{"compound": "hydroxylated alpha-phase Al₂O₃ (0001) with 15.3 × 10¹⁴ bridging OH groups per cm²", "system": "O atom (in a molecule with no bond to the surface; bonded to C and Hf; accepting an H bond from O) of intact adsorbed Hf(MeCp)2Me(OMe), surface coverage 0.73 nm⁻²", "method": "r²SCAN ΔSCF on r²SCAN+rVV10 geometries", "remark": "its lab check passed, but had no case like this", "O 1s binding energy (referenced to the vacuum level of the adsorbate-free surface, calibrated to one measured line) [eV]": 535.58, "ΔBE(O 1s) vs. the substrate peak [eV]": 1.34, "ΔBE_initial(O 1s) vs. substrate peak [eV]": 1.39, "O 1s core-level shift from the substrate line (final-state part only) [eV]": -0.05}
{"compound": "(101)-oriented α-cristobalite SiO₂ with a single-silanol surface concentration of 4.9 × 10¹⁴ cm⁻²", "system": "O atom (in C3H9O5Si; bonded to O and C) of the adsorbed product of the step O-SiMe(OMe)2* + O3 → O-Si(OMe)2(OOOMe)* (earlier: SiMe(OMe)3 binds at O-H and loses OMe as MeOH), surface coverage 0.61 nm⁻²", "method": "r²SCAN ΔSCF on r²SCAN+rVV10 geometries", "remark": "its lab check passed, but had no case like this; the product may have lower forms; less sure, as electrons probably drifted into a level that the hole pulls down", "O 1s binding energy (referenced to the vacuum level of the adsorbate-free surface, calibrated to one measured line) [eV]": 540.01, "ΔBE(O 1s) vs. the substrate peak [eV]": 2.04, "O 1s core-level shift from the substrate line (final-state part only) [eV]": -0.09}
{"compound": "fluorinated anatase TiO₂(101), with 5.2 terminal F and 5.2 bridging F per nm²", "system": "O atom (bonded to H and C; donating an H bond to F) of intact adsorbed HCOOH, surface coverage 0.86 nm⁻²", "method": "PBEsol ΔSCF on r²SCAN+rVV10 geometries", "remark": "its lab check passed, but had no case like this", "O 1s binding energy (referenced to the vacuum level of the adsorbate-free surface, calibrated to one measured line) [eV]": 540.76, "ΔBE(O 1s) vs. the substrate peak [eV]": 3.51}
{"compound": "hydrogen-terminated silicon (110) with one hydrogen atom on each outermost silicon atom", "system": "O atom (in C5H3F6O2; bonded to H and C; donating an H bond to O) of reacted hexafluoroacetylacetone (enol) (turned into C5H3F6O2 (with H from the slab, on Si)), surface coverage 0.80 nm⁻²", "method": "HSE06 ΔSCF on r²SCAN+rVV10 geometries", "remark": "its lab check passed, but had no case like this; other products may be lower", "O 1s binding energy (referenced to the vacuum level of the adsorbate-free surface, calibrated to one measured line) [eV]": 538.39}
{"compound": "hydroxylated (1̄11) face of monoclinic-phase HfO₂ bearing 2.3 terminal and 2.3 bridging OH groups per square nanometer", "system": "surface O atom (bonded to H and Hf, and to Si of the adsorbate; 0.2 Å above the adsorbate-free surface's top heavy atom) beside intact adsorbed SiH2, surface coverage 0.76 nm⁻²", "method": "r²SCAN ΔSCF on r²SCAN+rVV10 geometries", "remark": "its lab check passed, but had no case like this", "O 1s binding energy (referenced to the vacuum level of the adsorbate-free surface, calibrated to one measured line) [eV]": 537.82, "ΔBE(O 1s) vs. the substrate peak [eV]": 2.62, "ΔBE_initial(O 1s) vs. substrate peak [eV]": 1.37, "O 1s core-level shift from the substrate line (final-state part only) [eV]": 1.25}
{"compound": "clean h-La₂O₃(0001) surface", "system": "surface O atom (bonded to 4 La; 0.8 Å below the adsorbate-free surface's top heavy atom) beside reacted HF (split into F (on La) and H (on O)), surface coverage 0.83 nm⁻²", "method": "PBEsol ΔSCF on r²SCAN+rVV10 geometries", "remark": "its lab check passed, but had no case like this; other products may be lower; a little less sure, as it converged slowly", "O 1s binding energy (referenced to the vacuum level of the adsorbate-free surface, calibrated to one measured line) [eV]": 533.39}
{"compound": "clean β-Ga₂O₃(010) surface", "system": "O atom (bonded to C; O-C 1.13 Å) of intact adsorbed Mo(CO)6, surface coverage 0.73 nm⁻²", "method": "PBEsol ΔSCF on r²SCAN+rVV10 geometries", "remark": "its lab check passed, but had no case like this; the surface is metastable, as it has a lower form; less sure, as electrons probably drifted into a level that the hole pulls down", "O 1s binding energy (referenced to the vacuum level of the adsorbate-free surface, calibrated to one measured line) [eV]": 540.27, "ΔBE(O 1s) vs. the substrate peak [eV]": 3.85}
{"compound": "hydroxylated wurtzite ZnO(101̄0) with 3.0 on-top OH, 3.0 μ-OH and 3.0 H₂O per square nanometre", "system": "O atom (in C5HF6O2; bonded to C) of reacted hexafluoroacetylacetone (enol) (split into C5HF6O2 (on Zn) and H (on O)), surface coverage 0.75 nm⁻²", "method": "HSE06 ΔSCF on r²SCAN+rVV10 geometries", "remark": "its lab check passed, but had no case like this; other products may be lower", "O 1s binding energy (referenced to the vacuum level of the adsorbate-free surface, calibrated to one measured line) [eV]": 536.60, "ΔBE(O 1s) vs. the substrate peak [eV]": 1.65}
{"compound": "hydroxylated monoclinic ZrO2(-111), with 4.5 bridging OH per nm²", "system": "surface O atom (bonded to H and Zr; accepting an H bond from O; 0.4 Å above the adsorbate-free surface's top heavy atom) beside intact adsorbed 1,3-dimethylimidazol-2-ylidene, coverage 0.75 per nm²", "method": "r²SCAN ΔSCF on r²SCAN+rVV10 geometries", "remark": "its lab check passed, but had no case like this; a bond of the surface opens", "O 1s binding energy (referenced to the vacuum level of the adsorbate-free surface, calibrated to one measured line) [eV]": 535.37, "ΔBE(O 1s) vs. the substrate peak [eV]": 0.71, "ΔBE_initial(O 1s) vs. substrate peak [eV]": -0.29, "O 1s core-level shift from the substrate line (final-state part only) [eV]": 1.00}
{"compound": "amorphous Ta2O5 with 4.7 OH per nm²", "system": "surface O atom (bonded to 2 Ta, and to Al of the adsorbate; 1.9 Å below the adsorbate-free surface's top heavy atom) beside the adsorbed product of the step O-H* + AlCl3 → O-AlCl2* + HCl, coverage 0.79 per nm²", "method": "PBEsol ΔSCF on r²SCAN+rVV10 geometries", "remark": "its lab check passed, but had no case like this; one small patch, and a learned potential made the glass; the surface is metastable, as it has a lower form; the product may have lower forms", "O 1s binding energy (referenced to the vacuum level of the adsorbate-free surface, calibrated to one measured line) [eV]": 535.31, "ΔBE(O 1s) vs. the substrate peak [eV]": -0.03}